Relaxed structures from a DFT study of these cases:
- H2 adsorbed on amorphous Si3N4 with 4.3 NH2 and 4.3 NH per nm², carrying the product of N-H* + MoO2(acac)2 → N-MoO2(acac)* + Hacac
- the reaction MoO2(acac)* + H2 → MoHO2* + Hacac on amorphous Si3N4 with 4.3 NH2 and 4.3 NH per nm², carrying the product of N-H* + MoO2(acac)2 → N-MoO2(acac)* + Hacac
- the reaction MoO2(acac)* + H2 → MoHO(OH)(acac)* on amorphous Si3N4 with 4.3 NH2 and 4.3 NH per nm², carrying the product of N-H* + MoO2(acac)2 → N-MoO2(acac)* + Hacac

They can include metastable forms and reference structures, such as a clean host or a free molecule. Learned potentials proposed many of the starting structures, and made any amorphous part.

A slab (H56MoN92O2Si62), relaxed in r2SCAN+rVV10 with the first 78 atoms held:
213
Lattice="14.8504 0 0 -0.2059 15.6823 0 0 0 27.5" pbc="T T F"
H 13.02 4.703 6
H 5.492 12.544 6
H 11.577 2.737 6.169
H 2.224 5.796 6.18
H 4.048 10.578 6.169
H 9.546 13.637 6.18
H 4.895 0.087 6.398
H 6.408 2.757 6.418
H 12.217 7.928 6.398
H 13.73 10.598 6.418
H 0.223 4.558 6.589
H 7.545 12.399 6.589
H 4.157 3.87 6.727
H 11.479 11.711 6.727
H 0.017 7.137 6.786
H 7.34 14.978 6.786
Si 12.192 3.86 6.898
Si 4.664 11.701 6.898
H 9.923 7.277 7.009
H 2.395 15.118 7.009
H 13.265 0.943 7.178
H 5.736 8.784 7.178
N 12.342 7.451 7.282
N 4.814 15.292 7.282
H 1.965 1.413 7.474
N 8.97 2.868 7.483
N 0.587 4.529 7.536
Si 2.178 5.07 7.478
H 9.287 9.254 7.474
N 1.441 10.709 7.483
N 7.909 12.37 7.536
Si 9.501 12.911 7.478
N 3.631 4.099 7.553
H 8.647 6.42 7.608
H 5.314 6.986 7.606
N 10.953 11.94 7.553
H 1.118 14.262 7.608
H 12.636 14.827 7.606
Si 7.124 2.7 7.714
N 10.98 4.927 7.706
Si 14.446 10.541 7.714
N 3.452 12.768 7.706
N 5.484 6.014 7.828
N 12.807 13.855 7.828
Si 10.975 6.671 7.867
Si 13.918 7.426 7.882
Si 3.447 14.512 7.867
Si 6.389 15.267 7.882
N 8.33 5.551 8.019
N 0.802 13.392 8.019
N 13.073 3.293 8.276
N 5.545 11.134 8.276
N 2.119 1.667 8.433
Si 9.514 4.366 8.401
N 9.441 9.508 8.433
Si 1.986 12.207 8.401
N 6.909 1.189 8.522
Si 13.011 1.568 8.501
N 14.232 9.03 8.522
Si 5.483 9.41 8.501
Si 4.238 5.205 8.708
Si 11.56 13.046 8.708
Si 14.318 4.451 8.774
Si 6.811 5.541 8.783
N 2.79 6.118 8.84
Si 6.79 12.292 8.774
Si 14.133 13.382 8.783
N 10.112 13.959 8.84
Si 9.845 1.893 8.914
N 6.641 3.792 8.904
Si 2.317 9.734 8.914
N 13.964 11.633 8.904
N 11.346 1.037 8.985
N 3.818 8.878 8.985
N 14.023 6.166 9.137
N 6.495 14.007 9.137
N 10.729 7.092 9.543
N 3.201 14.934 9.543
Si 3.14 1.027 9.628
N 14.386 1.17 9.56
Si 0.963 2.193 9.616
Si 10.46 8.87 9.628
N 6.86 9.007 9.561
Si 8.283 10.033 9.616
N 9.863 3.392 9.789
Si 2.904 7.545 9.84
N 2.333 11.232 9.788
Si 10.222 15.386 9.84
N 9.028 0.712 9.893
N 1.499 8.549 9.89
N 4.624 1.684 10
Si 5.543 3.096 10.042
N 0.443 3.79 10
N 11.945 9.524 9.998
Si 12.865 10.936 10.04
N 7.771 11.631 9.995
Si 7.38 1.085 10.218
Si 14.705 8.927 10.217
N 4.678 4.535 10.344
N 6.424 6.383 10.319
N 11.999 12.374 10.343
N 13.737 14.229 10.316
N 2.15 1.869 10.805
Si 13.798 6.348 10.817
N 9.469 9.704 10.808
Si 6.268 14.185 10.824
Si 14.512 0.033 10.897
Si 6.988 7.871 10.9
N 6.794 2.486 11.094
Si 11.013 6.26 11.095
N 14.109 10.323 11.096
Si 3.491 14.099 11.102
N 12.504 5.314 11.232
N 6.355 0.113 11.255
N 13.676 7.953 11.251
N 4.977 13.166 11.268
Si 10.164 3.413 11.453
Si 5.718 5.369 11.514
N 3.517 7.369 11.461
Si 2.655 11.256 11.452
Si 13.043 13.208 11.511
N 10.835 15.211 11.463
Si 4.921 1.011 11.617
Si 0.71 4.347 11.619
N 0.379 5.975 11.603
N 8.432 7.304 11.62
Si 12.248 8.855 11.616
Si 8.024 12.181 11.619
N 7.714 13.816 11.591
N 0.897 15.149 11.612
N 9.954 5.091 11.773
N 4.183 10.504 11.834
N 2.422 12.935 11.759
N 11.692 2.658 11.853
N 11.078 7.664 12.143
N 3.542 15.513 12.142
N 2.309 4.332 12.234
N 9.629 12.169 12.238
N 13.689 0.755 12.263
Si 11.938 0.927 12.292
Si 2.689 2.665 12.261
Si 12.742 3.956 12.321
N 6.163 8.585 12.266
Si 4.411 8.789 12.278
Si 10.012 10.503 12.263
N 7.161 4.751 12.384
Si 8.513 5.783 12.438
Si 5.209 11.825 12.4
N 14.484 12.592 12.374
Si 0.987 13.624 12.425
N 9.078 2.652 12.529
H 0.552 6.474 12.471
N 1.555 10.491 12.515
Si -0.084 10.907 12.546
Si 10.422 13.759 12.545
H 7.849 14.298 12.473
N 4.338 2.338 12.582
Si 7.437 3.065 12.55
N 14.387 3.479 12.581
Si 3.102 5.927 12.552
N 11.659 10.174 12.585
N 6.872 11.303 12.578
Si 2.136 0.12 12.839
Si 9.467 7.958 12.847
N 4.753 5.66 12.902
N 12.075 13.502 12.898
Si 14.69 1.888 13.24
H 9.492 2.052 13.234
Si 7.166 9.722 13.227
H 1.967 9.903 13.232
N 1.613 1.706 13.307
N 8.942 9.543 13.316
H 4.788 2.586 13.457
H 12.12 10.432 13.453
H 5.085 5.182 13.727
H 12.408 13.024 13.723
N 2.119 6.471 13.836
N 9.452 14.311 13.839
N 11.337 0.914 13.922
N 12.229 4.623 13.886
H 11.226 4.814 13.922
N 8.994 6.642 13.885
N 3.804 8.765 13.908
N 1.459 14.486 13.876
N 6.739 2.494 14.035
N 14.063 10.338 14.028
N 4.789 12.424 13.956
H 3.883 12.853 14.071
H 6.831 1.506 14.237
H 2.167 7.411 14.196
H 14.14 9.347 14.229
H 9.494 15.25 14.2
H 11.569 0.059 14.418
H 11.798 1.661 14.438
H 1.638 5.815 14.434
H 4.042 7.924 14.423
H 4.205 9.543 14.424
H 8.943 13.656 14.409
H 2.003 14.117 14.641
H 9.504 6.293 14.683
H 13.605 6.991 14.685
N 14.034 1.827 14.83
N 6.52 9.661 14.832
H 14.355 10.852 14.85
H 5.036 11.855 14.754
H 7.025 3.015 14.854
H 14.011 0.896 15.227
H 6.375 8.718 15.172
Mo 13.233 5.42 15.293
H 14.519 2.444 15.474
H 7.11 10.138 15.502
O 14.75 4.727 15.651
O 12.267 5.701 16.654

A slab (C5H64MoN92O4Si62), relaxed in r2SCAN+rVV10 with the first 78 atoms held:
228
Lattice="14.8504 0 0 -0.2059 15.6823 0 0 0 27.5" pbc="T T F"
H 13.02 4.703 6
H 5.492 12.544 6
H 11.577 2.737 6.169
H 2.224 5.796 6.18
H 4.048 10.578 6.169
H 9.546 13.637 6.18
H 4.895 0.087 6.398
H 6.408 2.757 6.418
H 12.217 7.928 6.398
H 13.73 10.598 6.418
H 0.223 4.558 6.589
H 7.545 12.399 6.589
H 4.157 3.87 6.727
H 11.479 11.711 6.727
H 0.017 7.137 6.786
H 7.34 14.978 6.786
Si 12.192 3.86 6.898
Si 4.664 11.701 6.898
H 9.923 7.277 7.009
H 2.395 15.118 7.009
H 13.265 0.943 7.178
H 5.736 8.784 7.178
N 12.342 7.451 7.282
N 4.814 15.292 7.282
H 1.965 1.413 7.474
N 8.97 2.868 7.483
N 0.587 4.529 7.536
Si 2.178 5.07 7.478
H 9.287 9.254 7.474
N 1.441 10.709 7.483
N 7.909 12.37 7.536
Si 9.501 12.911 7.478
N 3.631 4.099 7.553
H 8.647 6.42 7.608
H 5.314 6.986 7.606
N 10.953 11.94 7.553
H 1.118 14.262 7.608
H 12.636 14.827 7.606
Si 7.124 2.7 7.714
N 10.98 4.927 7.706
Si 14.446 10.541 7.714
N 3.452 12.768 7.706
N 5.484 6.014 7.828
N 12.807 13.855 7.828
Si 10.975 6.671 7.867
Si 13.918 7.426 7.882
Si 3.447 14.512 7.867
Si 6.389 15.267 7.882
N 8.33 5.551 8.019
N 0.802 13.392 8.019
N 13.073 3.293 8.276
N 5.545 11.134 8.276
N 2.119 1.667 8.433
Si 9.514 4.366 8.401
N 9.441 9.508 8.433
Si 1.986 12.207 8.401
N 6.909 1.189 8.522
Si 13.011 1.568 8.501
N 14.232 9.03 8.522
Si 5.483 9.41 8.501
Si 4.238 5.205 8.708
Si 11.56 13.046 8.708
Si 14.318 4.451 8.774
Si 6.811 5.541 8.783
N 2.79 6.118 8.84
Si 6.79 12.292 8.774
Si 14.133 13.382 8.783
N 10.112 13.959 8.84
Si 9.845 1.893 8.914
N 6.641 3.792 8.904
Si 2.317 9.734 8.914
N 13.964 11.633 8.904
N 11.346 1.037 8.985
N 3.818 8.878 8.985
N 14.023 6.166 9.137
N 6.495 14.007 9.137
N 10.729 7.092 9.543
N 3.201 14.934 9.543
Si 3.138 1.026 9.628
N 14.386 1.172 9.563
Si 0.963 2.195 9.616
Si 10.46 8.869 9.629
N 6.859 9.009 9.56
Si 8.284 10.033 9.616
N 9.865 3.391 9.79
Si 2.903 7.545 9.84
N 2.331 11.232 9.788
Si 10.223 15.386 9.841
N 9.028 0.711 9.892
N 1.499 8.55 9.891
N 4.623 1.682 9.999
Si 5.541 3.095 10.039
N 0.452 3.795 9.995
N 11.944 9.524 9.999
Si 12.865 10.935 10.04
N 7.771 11.631 9.996
Si 7.38 1.085 10.217
Si 14.703 8.925 10.217
N 4.677 4.533 10.342
N 6.419 6.384 10.316
N 11.999 12.374 10.343
N 13.737 14.228 10.315
N 2.149 1.867 10.807
Si 13.798 6.344 10.818
N 9.468 9.705 10.81
Si 6.269 14.185 10.823
Si 14.51 0.032 10.898
Si 6.979 7.873 10.896
N 6.791 2.485 11.093
Si 11.021 6.259 11.091
N 14.105 10.319 11.099
Si 3.492 14.1 11.1
N 12.506 5.313 11.239
N 13.676 7.95 11.247
N 6.357 0.113 11.256
N 4.979 13.167 11.269
Si 10.171 3.416 11.455
Si 5.716 5.369 11.511
N 3.516 7.37 11.46
Si 2.652 11.258 11.452
Si 13.044 13.206 11.511
N 10.835 15.212 11.465
Si 4.922 1.011 11.616
Si 0.709 4.343 11.62
N 0.379 5.973 11.61
N 8.42 7.311 11.618
Si 12.252 8.854 11.618
Si 8.025 12.18 11.62
N 7.715 13.815 11.591
N 0.895 15.148 11.614
N 9.955 5.095 11.765
N 4.181 10.505 11.828
N 2.424 12.936 11.759
N 11.694 2.668 11.873
N 11.077 7.664 12.137
N 3.543 15.512 12.142
N 2.308 4.329 12.237
N 9.629 12.168 12.241
N 13.687 0.745 12.268
Si 11.938 0.933 12.296
Si 2.688 2.663 12.264
N 6.155 8.587 12.264
Si 4.403 8.789 12.275
Si 10.012 10.502 12.264
Si 12.747 3.969 12.358
N 7.163 4.754 12.378
Si 8.515 5.787 12.427
Si 5.208 11.823 12.395
N 14.486 12.588 12.372
Si 0.987 13.621 12.424
N 9.077 2.653 12.523
Si 7.439 3.07 12.543
H 0.51 6.468 12.485
N 1.554 10.501 12.523
Si 10.424 13.759 12.545
H 7.851 14.302 12.471
N 4.338 2.335 12.585
N 14.387 3.456 12.555
Si 3.099 5.926 12.555
N 11.658 10.171 12.588
Si -0.09 10.9 12.552
N 6.871 11.302 12.579
Si 2.137 0.116 12.838
Si 9.468 7.955 12.837
N 4.753 5.658 12.897
N 12.076 13.499 12.899
Si 14.69 1.884 13.233
H 9.492 2.064 13.238
Si 7.164 9.718 13.221
H 1.966 9.892 13.223
N 1.614 1.7 13.31
N 8.94 9.539 13.319
H 4.791 2.597 13.454
H 12.122 10.44 13.451
H 5.084 5.184 13.725
H 12.407 13.008 13.717
H 11.311 5.054 13.808
N 9.46 14.31 13.845
N 11.339 0.91 13.928
N 12.242 4.645 13.917
N 2.166 6.461 13.874
N 9.017 6.631 13.879
N 3.783 8.781 13.898
N 1.463 14.481 13.877
N 6.74 2.5 14.033
N 14.053 10.326 14.027
N 4.787 12.415 13.957
H 2.069 7.429 14.131
H 3.866 12.813 14.07
H 6.822 1.507 14.217
H 14.022 9.325 14.202
H 9.498 15.252 14.198
H 1.531 5.833 14.348
H 11.592 0.06 14.423
H 11.785 1.67 14.439
H 3.945 7.927 14.419
H 4.197 9.543 14.425
H 8.923 13.661 14.396
H 9.652 6.248 14.568
H 2.029 14.104 14.623
H 5.036 11.828 14.742
N 14.039 1.834 14.83
H 7.075 3 14.846
N 6.52 9.642 14.83
O 13.443 7.217 14.871
H 14.405 10.785 14.858
O 14.733 4.831 15.078
H 6.328 8.696 15.137
H 14.054 0.907 15.239
Mo 13.224 5.581 15.293
H 14.531 2.47 15.449
H 7.134 10.073 15.511
H 9.979 3.423 15.644
O 11.19 5.92 16.038
H 9.603 3.048 16.167
H 9.071 7.353 16.604
H 8.635 5.675 16.796
C 10.68 6.09 17.185
C 9.236 6.476 17.234
O 13.437 5.312 17.322
H 8.898 6.669 18.25
C 12.732 5.521 18.379
C 11.406 5.917 18.374
H 10.906 6.07 19.319
H 13.843 4.263 19.673
C 13.468 5.288 19.659
H 14.34 5.944 19.692
H 12.843 5.463 20.531

A slab (C5H64MoN92O4Si62), relaxed in r2SCAN+rVV10 with the first 78 atoms held:
228
Lattice="14.8504 0 0 -0.2059 15.6823 0 0 0 27.5" pbc="T T F"
H 13.02 4.703 6
H 5.492 12.544 6
H 11.577 2.737 6.169
H 2.224 5.796 6.18
H 4.048 10.578 6.169
H 9.546 13.637 6.18
H 4.895 0.087 6.398
H 6.408 2.757 6.418
H 12.217 7.928 6.398
H 13.73 10.598 6.418
H 0.223 4.558 6.589
H 7.545 12.399 6.589
H 4.157 3.87 6.727
H 11.479 11.711 6.727
H 0.017 7.137 6.786
H 7.34 14.978 6.786
Si 12.192 3.86 6.898
Si 4.664 11.701 6.898
H 9.923 7.277 7.009
H 2.395 15.118 7.009
H 13.265 0.943 7.178
H 5.736 8.784 7.178
N 12.342 7.451 7.282
N 4.814 15.292 7.282
H 1.965 1.413 7.474
N 8.97 2.868 7.483
N 0.587 4.529 7.536
Si 2.178 5.07 7.478
H 9.287 9.254 7.474
N 1.441 10.709 7.483
N 7.909 12.37 7.536
Si 9.501 12.911 7.478
N 3.631 4.099 7.553
H 8.647 6.42 7.608
H 5.314 6.986 7.606
N 10.953 11.94 7.553
H 1.118 14.262 7.608
H 12.636 14.827 7.606
Si 7.124 2.7 7.714
N 10.98 4.927 7.706
Si 14.446 10.541 7.714
N 3.452 12.768 7.706
N 5.484 6.014 7.828
N 12.807 13.855 7.828
Si 10.975 6.671 7.867
Si 13.918 7.426 7.882
Si 3.447 14.512 7.867
Si 6.389 15.267 7.882
N 8.33 5.551 8.019
N 0.802 13.392 8.019
N 13.073 3.293 8.276
N 5.545 11.134 8.276
N 2.119 1.667 8.433
Si 9.514 4.366 8.401
N 9.441 9.508 8.433
Si 1.986 12.207 8.401
N 6.909 1.189 8.522
Si 13.011 1.568 8.501
N 14.232 9.03 8.522
Si 5.483 9.41 8.501
Si 4.238 5.205 8.708
Si 11.56 13.046 8.708
Si 14.318 4.451 8.774
Si 6.811 5.541 8.783
N 2.79 6.118 8.84
Si 6.79 12.292 8.774
Si 14.133 13.382 8.783
N 10.112 13.959 8.84
Si 9.845 1.893 8.914
N 6.641 3.792 8.904
Si 2.317 9.734 8.914
N 13.964 11.633 8.904
N 11.346 1.037 8.985
N 3.818 8.878 8.985
N 14.023 6.166 9.137
N 6.495 14.007 9.137
N 10.729 7.092 9.543
N 3.201 14.934 9.543
Si 3.141 1.026 9.626
N 14.389 1.165 9.554
Si 0.962 2.192 9.615
Si 10.46 8.869 9.63
N 6.859 9.01 9.56
Si 8.284 10.035 9.615
N 9.865 3.388 9.785
Si 2.901 7.546 9.842
N 2.334 11.233 9.788
Si 10.222 15.386 9.838
N 9.028 0.712 9.895
N 1.499 8.551 9.889
N 4.624 1.685 9.998
Si 5.543 3.098 10.041
N 0.435 3.786 10.008
N 11.943 9.529 10.001
Si 12.867 10.936 10.041
N 7.77 11.633 9.996
Si 7.38 1.085 10.217
Si 14.705 8.929 10.214
N 4.678 4.535 10.344
N 6.423 6.386 10.316
N 12.001 12.376 10.344
N 13.742 14.224 10.321
N 2.149 1.865 10.805
Si 13.809 6.351 10.821
N 9.469 9.711 10.806
Si 6.268 14.184 10.823
Si 14.513 0.031 10.893
Si 6.985 7.875 10.9
N 6.791 2.485 11.098
Si 11.019 6.267 11.105
N 14.118 10.327 11.09
Si 3.492 14.1 11.102
N 13.675 7.957 11.237
N 6.356 0.112 11.255
N 12.52 5.335 11.286
N 4.978 13.168 11.271
Si 10.166 3.425 11.447
Si 5.721 5.372 11.512
N 3.512 7.371 11.462
Si 2.655 11.26 11.452
Si 13.047 13.201 11.516
N 10.834 15.216 11.463
Si 4.925 1.013 11.615
Si 0.704 4.356 11.623
N 0.416 5.997 11.588
N 8.423 7.317 11.627
Si 12.248 8.854 11.617
Si 8.026 12.181 11.619
N 7.715 13.818 11.591
N 0.89 15.148 11.622
N 9.942 5.1 11.736
N 11.693 2.663 11.845
N 4.184 10.507 11.828
N 2.422 12.939 11.761
N 11.073 7.675 12.142
N 3.543 15.515 12.14
N 13.69 0.771 12.25
N 2.305 4.329 12.239
N 9.63 12.172 12.238
Si 11.937 0.937 12.278
Si 2.693 2.668 12.253
N 6.156 8.59 12.264
Si 4.406 8.79 12.276
Si 10.013 10.503 12.261
Si 12.716 3.971 12.369
N 7.164 4.758 12.38
Si 8.521 5.791 12.434
Si 5.21 11.823 12.397
N 14.484 12.583 12.392
Si 0.986 13.62 12.433
N 9.083 2.673 12.536
Si 7.439 3.076 12.548
H 0.416 6.453 12.495
N 1.561 10.503 12.525
Si 10.424 13.76 12.543
H 7.841 14.302 12.473
N 4.337 2.335 12.584
N 14.385 3.506 12.619
Si 3.098 5.926 12.556
N 11.665 10.186 12.579
Si -0.084 10.89 12.551
N 6.873 11.306 12.58
Si 2.139 0.119 12.837
N 4.751 5.658 12.894
Si 9.466 7.957 12.856
N 12.077 13.51 12.9
Si 14.693 1.893 13.224
H 9.487 2.034 13.212
Si 7.167 9.721 13.225
H 1.975 9.89 13.22
N 1.615 1.711 13.305
N 8.943 9.547 13.318
H 4.798 2.615 13.443
H 12.098 10.399 13.472
H 5.09 5.21 13.733
H 12.401 13.009 13.715
N 11.355 0.916 13.92
N 12.113 4.466 13.948
N 2.214 6.432 13.935
N 9.013 6.632 13.885
N 3.781 8.779 13.897
N 9.469 14.307 13.852
N 1.467 14.488 13.884
N 6.736 2.503 14.032
N 14.068 10.25 14.006
N 4.79 12.413 13.96
O 13.787 6.693 14.097
H 2.058 7.413 14.115
H 14.079 9.238 14.105
H 3.863 12.795 14.08
H 6.803 1.509 14.22
H 9.466 15.255 14.191
H 11.274 3.998 14.277
H 1.438 5.873 14.254
H 11.553 0.036 14.388
H 11.868 1.623 14.445
H 3.941 7.925 14.419
H 4.201 9.537 14.427
H 8.908 13.66 14.38
H 9.627 6.271 14.602
H 2.041 14.11 14.623
H 5.051 11.828 14.743
N 14.075 1.741 14.835
N 6.522 9.645 14.831
H 7.052 3.005 14.852
H 14.417 10.656 14.864
H 14.055 0.767 15.121
H 6.35 8.695 15.139
Mo 12.892 5.72 15.179
H 14.645 2.24 15.511
H 2.911 2.537 15.482
H 7.141 10.075 15.509
O 11.683 6.7 15.849
H 3.374 2.817 15.997
O 14.663 5.612 16.253
O 12.48 4.161 16.616
H 2.336 5.266 16.584
C 0.335 4.812 17.117
H 12.232 1.575 17.235
C 13.177 3.453 17.396
C 1.74 5.152 17.492
C 14.527 3.726 17.675
C 12.489 2.283 18.026
H 1.742 6.123 17.994
H 2.184 4.405 18.146
H 0.209 3.097 18.374
H 11.553 2.613 18.479
H 13.108 1.786 18.77

A slab (C5H62MoN92O4Si62), relaxed in r2SCAN+rVV10 with the first 78 atoms held:
226
Lattice="14.8504 0 0 -0.2059 15.6823 0 0 0 27.5" pbc="T T F"
H 13.02 4.703 6
H 5.492 12.544 6
H 11.577 2.737 6.169
H 2.224 5.796 6.18
H 4.048 10.578 6.169
H 9.546 13.637 6.18
H 4.895 0.087 6.398
H 6.408 2.757 6.418
H 12.217 7.928 6.398
H 13.73 10.598 6.418
H 0.223 4.558 6.589
H 7.545 12.399 6.589
H 4.157 3.87 6.727
H 11.479 11.711 6.727
H 0.017 7.137 6.786
H 7.34 14.978 6.786
Si 12.192 3.86 6.898
Si 4.664 11.701 6.898
H 9.923 7.277 7.009
H 2.395 15.118 7.009
H 13.265 0.943 7.178
H 5.736 8.784 7.178
N 12.342 7.451 7.282
N 4.814 15.292 7.282
H 1.965 1.413 7.474
N 8.97 2.868 7.483
N 0.587 4.529 7.536
Si 2.178 5.07 7.478
H 9.287 9.254 7.474
N 1.441 10.709 7.483
N 7.909 12.37 7.536
Si 9.501 12.911 7.478
N 3.631 4.099 7.553
H 8.647 6.42 7.608
H 5.314 6.986 7.606
N 10.953 11.94 7.553
H 1.118 14.262 7.608
H 12.636 14.827 7.606
Si 7.124 2.7 7.714
N 10.98 4.927 7.706
Si 14.446 10.541 7.714
N 3.452 12.768 7.706
N 5.484 6.014 7.828
N 12.807 13.855 7.828
Si 10.975 6.671 7.867
Si 13.918 7.426 7.882
Si 3.447 14.512 7.867
Si 6.389 15.267 7.882
N 8.33 5.551 8.019
N 0.802 13.392 8.019
N 13.073 3.293 8.276
N 5.545 11.134 8.276
N 2.119 1.667 8.433
Si 9.514 4.366 8.401
N 9.441 9.508 8.433
Si 1.986 12.207 8.401
N 6.909 1.189 8.522
Si 13.011 1.568 8.501
N 14.232 9.03 8.522
Si 5.483 9.41 8.501
Si 4.238 5.205 8.708
Si 11.56 13.046 8.708
Si 14.318 4.451 8.774
Si 6.811 5.541 8.783
N 2.79 6.118 8.84
Si 6.79 12.292 8.774
Si 14.133 13.382 8.783
N 10.112 13.959 8.84
Si 9.845 1.893 8.914
N 6.641 3.792 8.904
Si 2.317 9.734 8.914
N 13.964 11.633 8.904
N 11.346 1.037 8.985
N 3.818 8.878 8.985
N 14.023 6.166 9.137
N 6.495 14.007 9.137
N 10.729 7.092 9.543
N 3.201 14.934 9.543
Si 3.139 1.026 9.628
N 14.387 1.17 9.56
Si 0.963 2.193 9.616
Si 10.461 8.867 9.628
N 6.857 9.013 9.56
Si 8.284 10.034 9.616
N 9.871 3.386 9.785
Si 2.9 7.545 9.842
N 2.332 11.233 9.788
Si 10.224 15.387 9.84
N 9.027 0.71 9.893
N 1.499 8.552 9.89
N 4.624 1.682 10
Si 5.542 3.095 10.04
N 0.448 3.791 9.997
N 11.942 9.527 10
Si 12.863 10.937 10.038
N 7.772 11.633 9.996
Si 7.38 1.084 10.217
Si 14.704 8.927 10.214
N 4.677 4.533 10.341
N 6.416 6.388 10.314
N 11.999 12.376 10.343
N 13.738 14.231 10.318
N 2.149 1.864 10.807
Si 13.816 6.348 10.821
N 9.47 9.705 10.81
Si 6.268 14.185 10.823
Si 14.513 0.036 10.9
Si 6.973 7.878 10.895
N 6.792 2.484 11.095
Si 11.029 6.263 11.099
N 14.101 10.321 11.099
Si 3.491 14.101 11.102
N 13.678 7.954 11.238
N 6.357 0.112 11.257
N 12.526 5.338 11.295
N 4.979 13.168 11.27
Si 10.176 3.423 11.449
Si 5.716 5.37 11.508
N 3.512 7.372 11.462
Si 2.655 11.26 11.452
Si 13.047 13.207 11.511
N 10.836 15.214 11.465
Si 4.922 1.011 11.618
Si 0.713 4.357 11.612
N 0.43 6 11.574
N 8.416 7.323 11.612
Si 12.257 8.857 11.616
Si 8.026 12.18 11.62
N 7.716 13.816 11.592
N 0.895 15.147 11.615
N 9.942 5.102 11.719
N 4.183 10.507 11.83
N 2.424 12.937 11.76
N 11.7 2.668 11.864
N 11.08 7.669 12.145
N 3.541 15.513 12.143
N 2.311 4.327 12.235
N 9.629 12.167 12.243
N 13.697 0.768 12.267
Si 11.943 0.936 12.294
Si 2.687 2.662 12.263
N 6.152 8.588 12.267
Si 4.398 8.789 12.279
Si 10.014 10.501 12.262
Si 12.727 3.979 12.386
N 7.163 4.757 12.367
Si 8.516 5.788 12.4
Si 5.209 11.824 12.397
N 14.487 12.588 12.376
Si 0.988 13.622 12.427
N 9.084 2.666 12.526
Si 7.442 3.075 12.542
H 0.448 6.451 12.484
N 1.556 10.503 12.523
Si -0.085 10.9 12.546
Si 10.426 13.759 12.544
H 7.839 14.304 12.471
N 4.336 2.333 12.587
N 14.393 3.506 12.586
Si 3.099 5.923 12.554
N 11.659 10.171 12.593
N 6.874 11.303 12.581
Si 2.133 0.119 12.84
Si 9.465 7.95 12.835
N 4.753 5.658 12.892
N 12.077 13.498 12.896
Si 14.689 1.916 13.235
H 9.499 2.07 13.234
Si 7.161 9.718 13.223
H 1.972 9.887 13.216
N 1.608 1.705 13.312
N 8.943 9.538 13.324
H 4.796 2.612 13.447
H 12.135 10.464 13.441
H 5.088 5.203 13.729
H 12.416 13.032 13.726
N 11.354 0.898 13.93
N 2.205 6.437 13.917
N 9.023 6.613 13.864
N 3.766 8.785 13.895
N 9.477 14.294 13.863
N 1.461 14.484 13.88
N 6.741 2.509 14.03
N 12.143 4.484 13.97
N 14.061 10.304 14.023
N 4.793 12.421 13.958
O 13.899 6.63 14.11
H 2.013 7.41 14.093
H 14.033 9.294 14.141
H 3.877 12.835 14.068
H 6.805 1.515 14.217
H 9.443 15.247 14.188
H 1.484 5.836 14.285
H 11.517 0.001 14.376
H 11.488 3.852 14.419
H 3.884 7.927 14.421
H 4.186 9.537 14.432
H 8.876 13.654 14.354
H 11.93 1.554 14.462
H 9.693 6.16 14.469
H 2.022 14.111 14.632
H 5.029 11.834 14.745
N 14.004 1.899 14.819
H 7.07 3.007 14.848
N 6.513 9.646 14.829
H 14.483 10.702 14.853
Mo 12.756 5.897 15.139
H 6.329 8.701 15.146
H 14.133 1.032 15.326
H 14.301 2.668 15.409
H 10.4 9.994 15.466
H 7.11 10.095 15.513
O 12.011 7.746 15.602
O 10.871 5.402 16.139
H 11.964 10.16 16.272
O 13.633 5.232 16.431
C 11.079 8.223 16.359
C 10.976 9.71 16.356
H 8.152 5.236 16.721
C 10.08 6.061 16.879
C 10.179 7.446 17.068
H 10.454 10.081 17.237
C 8.939 5.303 17.48
H 9.253 4.291 17.731
H 9.442 7.942 17.682
H 8.526 5.804 18.353
